First-principles data

compound & symmetry & case & theory & remark & formation energy [eV per atom] \\
\hline
Hf3Co2NiSi3 & P3m1 & - & SevenNet-l3i5 (machine-learned potential) & - & -0.51 \\
ordered Mg$_{0.2}$Zn$_{0.8}$Zr & P4/mmm, tetragonal & - & PBEsol & - & -0.21 \\
TaWMoSe6 & Cm & sheet, 1 layer & LDA & doubtful: it includes the strain energy of another functional's geometry & -0.65 \\
Br$_{7}$Mn$_{2}$Rb$_{3}$ & I4/mmm, tetragonal & - & r2SCAN & not the ground state & -1.74 \\
Ag2CdSiS4 & I-42m & - & HSE06 & - & -0.57 \\
SiW$_{2}$ & Fddd, orthorhombic & - & r2SCAN & - & -0.16 \\
Ag12Sn3Sb & Fmm2 & - & PBEsol & - & -0.04 \\
ordered Mg$_{1.5}$Zn$_{0.5}$BiSbN$_{4}$ & P1, triclinic & - & MACE-MPA-0+D3(BJ) (machine-learned potential) & doubtful: it relaxed to a cell whose proportions differ from the given one's by over 8% & -0.15 \\
AgPt$_{5}$Zn$_{6}$ & Cmmm, orthorhombic & - & PBEsol & - & -0.49 \\
CTaTiZn & R3m, rhombohedral & - & HSE06 & doubtful: it includes the strain energy of another functional's geometry & -0.56 \\
ordered Mg$_{0.5}$Cd$_{0.5}$O & Pmmn, orthorhombic & - & MS0 & doubtful: it includes the strain energy of another functional's geometry & -1.93 \\
La$_{2}$P$_{2}$PtRh & P-6m2, hexagonal & - & PBEsol & - & -1.35 \\
ordered Zn$_{1.5}$Cd$_{0.5}$GaNO$_{2}$ & P1, triclinic & - & SevenNet-l3i5 (machine-learned potential) & - & -1.05 \\
GeN$_{3}$Ti$_{4}$ & P6$_{3}$/mmc, hexagonal & - & PBEsol & - & -1.65 \\
AsB$_{2}$Mo$_{5}$ & I4/mcm, tetragonal & - & PBEsol & - & -0.34 \\
Se$_{5}$Tl$_{2}$ & C2/m, monoclinic & - & HSE06 & - & -0.15 \\
AgCuW & I4mm, tetragonal & - & r2SCAN & - & 0.46 \\
Bi$_{2}$Cl$_{2}$SSe & Pmc2$_{1}$, orthorhombic & - & PET-OMat-S+D3(BJ) (machine-learned potential) & - & -0.82 \\
MgPd$_{3}$Sc$_{2}$ & P4/mmm, tetragonal & - & MACE-MPA-0 (machine-learned potential) & - & -0.86 \\
AuPdSn$_{4}$ & P4/mmm, tetragonal & - & HSE06 & - & -0.25 \\
Ag$_{4}$Zr & Immm, orthorhombic & - & PBEsol & - & -0.06 \\
BiMg$_{4}$Pd$_{5}$ & P4/mmm, tetragonal & - & MACE-MPA-0 (machine-learned potential) & - & -0.63 \\
Ba3Ru2O7 & I4/mmm & - & HSE06 & - & -1.99 \\
PtSeTe & P-3m1 & - & rev-vdW-DF2 & - & -0.35 \\